Computed values

When a Sc5Bi(1 0 0) slab (Cmmm) (t_film = 4.5 Å) is calculated with hybrid DFT (HSE06) (remark: doubtful: it includes the strain energy of another functional's geometry), the specific surface energy is 1.02 J/m^2.
We ran HSE12s on a BaCaCdPAs(0 1 0) slab (Cmc2_1) (t_film = 8.6 Å) (remark: doubtful: it includes the strain energy of another functional's geometry) and found that its specific surface energy is 0.72 J/m^2.
We ran DFT (r2SCAN) on an In2AlP3(0 1 0) slab (Cm) (t_film = 18.3 Å) and found that its specific surface energy is 0.85 J/m^2.
When the (110) surface of TiWB2 (Amm2) (5.5 Å film) is calculated with WC (remark: doubtful: it includes the strain energy of another functional's geometry), the specific surface energy is 3.63 J/m^2.
When the (110) surface of Fe3RhCo2 (P4/mmm) (8.1 Å film) is calculated with DFT (r2SCAN) (remark: doubtful: it includes the strain energy of another functional's geometry), the specific surface energy is 2.39 J/m^2.
We ran DFT (PBEsol) on a Ta4GaGeC2(11-20) slab (P-6m2) (t_film = 4.7 Å) and found that its specific surface energy is 2.68 J/m^2.
We ran DFT (r2SCAN) on a perovskite GdVO3(1 0 0) slab (t_film = 11.2 Å) (remark: not the ground state; doubtful: it includes the strain energy of another functional's geometry) and found that its specific surface energy is 1.45 J/m^2.
We ran DFT-LDA on the (11-20) surface of NaIrS2 (P-3m1) (3.6 Å film) (remark: doubtful: it includes the strain energy of another functional's geometry) and found that its specific surface energy is 1.10 J/m^2.
We ran PET-OMAD-S (machine-learned potential) on a CuGePSe(11-20) slab (R3m) (t_film = 17.3 Å) and found that its specific surface energy is 0.55 J/m^2.
When a wurtzite-derived Mg2SbN3(1 1 0) slab (t_film = 5.1 Å) is calculated with PBEsol+D3(BJ) (remark: doubtful: it includes the strain energy of another functional's geometry), the specific surface energy is 2.11 J/m^2.
When a BaSrPdAg(1 1 0) slab (F-43m) (t_film = 10.8 Å) is calculated with DFT (r2SCAN), the specific surface energy is 0.47 J/m^2.
When the (100) surface of Pt4Cu3Al (C2/m) (9.9 Å film) is calculated with EAM (force field), the specific surface energy is 2.28 J/m^2.
When an Ag2HgGeSe3Te(0 1 0) slab (Cm) (t_film = 12.6 Å) is calculated with MACE-MPA-0 (machine-learned potential), the specific surface energy is 0.24 J/m^2.
When a K5LiSb2(10-10) slab (R-3m) (t_film = 8.6 Å) is calculated with SG4 (remark: doubtful: it includes the strain energy of another functional's geometry), the specific surface energy is 0.34 J/m^2.
When a Ce2N2Se(10-11) slab (P-3m1) (t_film = 15.1 Å) is calculated with r2SCAN+D3(BJ)-ATM (remark: doubtful: it includes the strain energy of another functional's geometry), the specific surface energy is 1.49 J/m^2.
We ran DFT (r2SCAN) on a Ta4W3(0 1 0) slab (Cm) (t_film = 8.0 Å) and found that its specific surface energy is 3.49 J/m^2.
We ran DFT (r2SCAN) on a Ga5P4As(1 0 0) slab (I-4m2) (t_film = 3.9 Å) and found that its specific surface energy is 0.68 J/m^2.
We ran hybrid DFT (HSE06) on a TlFeBr3(0 0 1) slab (Pnma) (t_film = 7.5 Å) and found that its specific surface energy is 0.08 J/m^2.
When the (110) surface of Mg5Ni (P4/mmm) (8.8 Å film) is calculated with hybrid DFT (HSE06) (remark: doubtful: it includes the strain energy of another functional's geometry), the specific surface energy is 0.88 J/m^2.
When a Rh5Al(1 1 0) slab (P4/mmm) (t_film = 7.7 Å) is calculated with PET-OMat-S (machine-learned potential), the specific surface energy is 2.10 J/m^2.
When a MgGa2(0001) slab (P6_3/mmc) (t_film = 13.6 Å) is calculated with r2SCAN+SOC, the specific surface energy is 1.45 J/m^2.
When a Ca3Mg4Sc(1 1 0) slab (P4/mmm) (t_film = 5.3 Å) is calculated with DFT (r2SCAN), the specific surface energy is 0.68 J/m^2.
We ran r2SCAN+SOC on a Nb4WSi3(1 0 1) slab (I4/mcm) (t_film = 11.2 Å) (remark: doubtful: it includes the strain energy of another functional's geometry) and found that its specific surface energy is 2.39 J/m^2.
We ran DFT (PBEsol) on a BaZnAl3(1 0 0) slab (I-4m2) (t_film = 11.2 Å) and found that its specific surface energy is 0.92 J/m^2.